{"formula": "silanol-terminated SiO2 (α-cristobalite, (101) face) with 4.9 single ≡Si–OH sites per nm²", "case": "C atom (in C6H20Hf2N3O3; bonded to 3 H and N; one of 6 alike) of the adsorbed product of the step Hf-O-H* + Hf(NMe2)4 → Hf-O-Hf(NMe2)3* + HNMe2 (earlier: HfCl4 binds at O-H and loses Cl as HCl, then H2O replaces the grafted group's Cl with OH, releasing HCl (three times)), θ = 0.61 nm⁻²", "xc": "r2SCAN on r2SCAN+rVV10 geometries", "remark": "the product may have lower forms", "Bader charge on C in the ground state [e]": 0.34, "atoms-in-molecules (AIM) charge on C with the core vacancy present and its charge counted [e]": -0.72, "increase in the adsorbate's Bader electron population with the core hole (an overestimate of the charge transfer)": 0.08, "max–min spread in initial-state C 1s chemical shifts among like atoms [eV]": 0.39}